First-principles data

With r2SCAN, we obtain for the (001) surface of Ta3WMo8 (Immm) (14.3 Å film) a density of electronic states g(E) within roughly 0.2 eV on either side of the Fermi level of 0.648 states/eV per atom.
Calculations on neutral antisite Cr on the Rh sublattice in Cr2RhN (P-6m2) (36 atoms per supercell) with rev-vdW-DF2 yield a density of electronic states g(E) within roughly 0.4 eV on either side of the Fermi level of 0.914 states/eV per atom.
With HSE12, we obtain for a (11-20) slab of MgHfSn2 (R-3m) (slab thickness = 8.3 Å) (remark: doubtful: it includes the strain energy of another functional's geometry) a surface energy of 0.9 J/m2.
With LDA, we obtain for the (11-20) surface of Cu3Sn (P63/mmc) (5.5 Å film) (remark: doubtful: it includes the strain energy of another functional's geometry) a surface energy of 1.5 J/m2.
Calculations on Zn substituting for B (site 4 of 4) in B3Si (C2/m) (1 in 48) with PBEsol (remark: doubtful: the moment doesn't fit the electron count, so bands are partly filled on this k-mesh) yield a net spin magnetization integrated over the cell of 0.556 Bohr magnetons and a largest atomic spin magnetic moment of 0.071 Bohr magnetons.
With PET-OMat-S (machine-learned potential), we obtain for HfZr5N6 (P-62m) a V/N of 13 Å^3/atom.
Calculations on Pb replacing Mg (site 4 of 4) in Ca3Mg7Ag4 (C2/m) (site fraction 1/21) with PBEsol yield a density of electronic states g(E) within roughly 0.4 eV on either side of the Fermi level of 0.517 states/eV per atom.
With r2SCAN+rVV10, we obtain for a (10-11) slab of W6Ni7 (R-3m) (slab thickness = 4.0 Å) a vacuum work function of 4.7 eV.
With HSE06, we obtain for BaCaZnIn (F-43m) a calculated band gap of 0.0 eV.
With LDA, we obtain for a neutral missing C atom (site 2 of 3) in Si5C3 (P3m1) (32-atom supercell, Si-rich conditions) (remark: doubtful: it includes the strain energy of another functional's geometry) a ΔE_f of -1.1 eV.
With HISS+SOC, we obtain for Na2TlPS4 (I-42m) a calculated E_g^dir of 3.807 eV.
With MACE-MPA-0 (machine-learned potential), we obtain for a neutral missing Pd atom (next to 4 Cu, 6 Pd and 4 Zn) in Pd3CuZn2 (P4/mmm) (pure-element reservoirs, 24-atom supercell) a ΔE_f of 1.4 eV.
With SCAN, we obtain for a neutral missing Al atom (site 1 of 3) in GaAlAs2 (P1) (24 atoms per supercell) a calculated largest energy gap near the Fermi level of 0.925 eV and a calculated E_gap (HOMO-LUMO) of 0.000 eV.
With r2SCAN+rVV10, we obtain for Ru2Co3 (C2/m) a net spin moment of 1.5 μB/atom.
With PBEsol, we obtain for a neutral missing Mg atom in MgAgF4 (P21/c) (24 atoms per supercell) (remark: doubtful: the average over energy may be far from the value at the Fermi level itself, and can even change the other way) a density of electronic states g(E) within roughly 0.4 eV on either side of the Fermi level of 0.358 states/eV per atom.
Calculations on a (10-10) slab of C14 Laves phase Mg2Eu (slab thickness = 5.4 Å) with PBEsol yield a surface energy of 0.7 J/m2.
Calculations on Sr10Bi4O3 (I4/mmm) with r2SCAN+D3(BJ)+SOC yield a density of electronic states g(E) within roughly 0.4 eV on either side of the Fermi level of 0.425 states/eV per atom.
With optB88-vdW, we obtain for the (100) surface of Ta8Pt (I4/mmm) (19.2 Å film) (remark: doubtful: it includes the strain energy of another functional's geometry) a surface energy of 3.3 J/m2.
With EV93, we obtain for SrLa2Al2Ge4 (Cm) a density of electronic states g(E) within roughly 0.4 eV on either side of the Fermi level of 0.476 states/eV per atom.
Calculations on a (110) slab of FeIr2Ni8 (C2/m) (slab thickness = 6.8 Å) with vdW-DF (remark: doubtful: it includes the strain energy of another functional's geometry) yield a surface energy of 2.4 J/m2.
Calculations on neutral antisite Sb on the Al sublattice (next to 1 As and 3 Sb) in Ga3Al3AsSb5 (Pm) (pure-element reservoirs, 24-atom supercell) with r2SCAN (remark: doubtful) yield a ΔE_f of 2.2 eV.
Calculations on Sr3Ag3Zn7Ga (P1) (widely separated impurity pair) with OFR2 yield a density of electronic states g(E) within roughly 0.4 eV on either side of the Fermi level of 0.442 states/eV per atom.
With HSEsol, we obtain for a (10-10) slab of Zr6Ga2Al (P-62m) (slab thickness = 19.5 Å) a vacuum work function of 3.7 eV.
With r2SCAN+SOC, we obtain for a (11-20) slab of TaMo2CN2 (P-6m2) (slab thickness = 5.8 Å) a density of electronic states g(E) within roughly 0.2 eV on either side of the Fermi level of 0.546 states/eV per atom.
With r2SCAN+rVV10, we obtain for Tl2SnF2Br3Cl (Cm) a V/N of 26 Å^3/atom.
With PBEsol, we obtain for Cl replacing Te in ScPd5Te (P4/mmm) (site fraction 1/4) a substitutional energy of 1.3 eV.
With PBEsol, we obtain for a film, in (001) orientation, of FeAs (≈9 Å thick, As → Bi substitution at the outermost As sites) a mean nearest-neighbor separation of 2.380 Å, an out-of-plane distance between the outermost atoms of 9.349 Å and a minimum distance d_min from a substitution site to any atom in the rest of the slab of 2.735 Å.
With r2SCAN+rVV10, we obtain for the (110) surface of FeRhPdZn (F-43m) (4.2 Å film) a vacuum work function of 4.7 eV.
Calculations on Ta4NbW (P4/mmm) with HSE06 yield a density of electronic states g(E) within roughly 0.2 eV on either side of the Fermi level of 0.931 states/eV per atom.
Calculations on Al6Sb5As (P-62m) with MACE-MPA-0 (machine-learned potential) yield a bulk elastic modulus of 55 GPa.
With r2SCAN, we obtain for Ca replacing Sr in CrB-type SrGe (site fraction 1/16) a density of electronic states g(E) within roughly 0.4 eV on either side of the Fermi level of 0.338 states/eV per atom.
With HSE06, we obtain for a (101) slab of Hf2NiZnN (P4/nmm) (slab thickness = 13.0 Å) (remark: doubtful: it includes the strain energy of another functional's geometry) a surface energy of 1.8 J/m2.